DFT results

FeGe2, (100) slab, ≈9-Å-thick layer; HSE06; computed E_gap 0.00 eV